{"formula": "pyrochlore Sn₂Gd₂O₇", "case": "temperature: 300", "xc": "Boltzmann equation in r2SCAN", "remark": "without scattering by spins", "Tr(κ_L)/3 (r2SCAN, T = 300 K) [W/mK]": 4.4, "lowest directional κ_L at room temperature (r2SCAN, phonon BTE) [W/mK]": 4.44, "anisotropy factor κ_lat(max)/κ_lat(min) at room temperature from the BTE with the r2SCAN meta-GGA": 1.00}
{"formula": "VCuO₃", "sg": "No. 161", "xc": "r2SCAN+U", "largest site-resolved magnetic moment [μ_B]": 0.63, "saturation magnetization [T]": 0.00, "Fermi-level spin polarization magnitude [%]": 100}
{"formula": "KSrTiTaO6", "sg": "P4mm", "xc": "r2SCAN+rVV10", "average volume per atom [A^3/atom]": 12.3}
{"formula": "ZnPdMg₂Ge₂", "sg": "No. 115", "case": "(001) surface", "xc": "DFT-r2SCAN", "surface formation energy [J m⁻²]": 0.79}
{"formula": "AgTe₂", "sg": "No. 164", "xc": "r2SCAN+rVV10", "enthalpy of formation [eV/atom]": 0.02}
{"formula": "AgMgF5", "sg": "Imma", "xc": "DFT-r2SCAN", "enthalpy of formation [eV/atom]": -2.26}
{"formula": "CaPo", "sg": "No. 194", "case": "temperature: 900, bands: hse06, carriers: electrons, doping: 19", "xc": "strained cells' levels (r2SCAN, without spin-orbit coupling)", "electron DP constant [eV]": 2.8}
{"formula": "ordered Ge₀.₇₅Si₀.₂₅", "sg": "No. 122", "xc": "DFT-r2SCAN", "modulus of elasticity in shear [GPa]": 60, "Young's modulus (Y) [GPa]": 142}
{"formula": "Cs2Hg15Cd2", "sg": "R-3m", "xc": "r2SCAN, from the optical spectrum", "plasma frequency of the Drude term [eV]": 2.31}
{"formula": "Pt₂MnGeO₆", "sg": "No. 10", "case": "temperature: 300", "xc": "Boltzmann equation in PET-OMat, on a structure that the potential relaxed and DFT didn't", "relative weight of the Wigner coherence term in κ_lat at room temperature (BTE with an ML interatomic potential) [%]": 1.74, "4-phonon scattering normalised by total scattering for heat-transporting modes at room temperature (phonon Boltzmann equation, MLFF) [%]": 5.7, "κ-weighted median phonon MFP (MLIP, BTE, 300 K) [nm]": 62.3, "aa component of the lattice thermal conductivity tensor at room temperature (phonon Boltzmann equation, ML interatomic potential) [W/mK]": 14.91, "lattice thermal conductivity along the b axis at room temperature from the Boltzmann transport equation with a machine-learning potential [W/mK]": 16.15, "lattice contribution to the c-axis thermal conductivity at room temperature from Boltzmann transport theory with a machine learning potential (MLP) [W/mK]": 13.74}
{"formula": "theophrastite (NiO₂H₂)", "xc": "r2SCAN+U+rVV10", "theoretical density [g cm⁻³]": 4.07, "energy above the lowest-energy combination of other phases [meV/atom]": -15, "expt.": "density 3.95 g/cm³ (theophrastite, calculated from X-ray cell)"}
{"formula": "Ti₂LiTe₄", "sg": "No. 164", "case": "(0001) surface", "xc": "r2SCAN+rVV10", "surface formation energy [J m⁻²]": 0.19}
{"formula": "ZnNi3O4", "sg": "Pm-3m", "case": "temperature: 300", "xc": "Boltzmann equation in r2SCAN+U", "remark": "without scattering by spins", "r2SCAN+U direction-averaged lattice thermal conductivity κ_L at room temperature [W/mK]": 28.7, "minimum over directions of the lattice thermal conductivity κ_l at room temperature from Boltzmann transport using r2SCAN with a Hubbard U correction [W/mK]": 28.66, "κ_L,max/κ_L,min at room temperature from the r²SCAN+U phonon BTE": 1.00}
{"formula": "IrOs₃LaSb₁₂", "sg": "No. 148", "case": "(11-20) surface", "xc": "DFT-r2SCAN", "remark": "may be polar", "surface formation energy [J m⁻²]": 1.20}
{"formula": "Nb₂Ti₃AlN₃", "sg": "No. 123", "case": "(110) surface", "xc": "DFT-r2SCAN", "workfunction [eV]": 3.31}
{"formula": "ScMo2B4P", "sg": "P-6m2", "xc": "DFT-r2SCAN", "modulus of elasticity in shear [GPa]": 187, "Young's modulus (Y) [GPa]": 447}